Calculated properties

wurtzite-stannite Cu$_2$HgSiS$_4$ by r2SCAN+rVV10 → average volume per atom 19 A^3/atom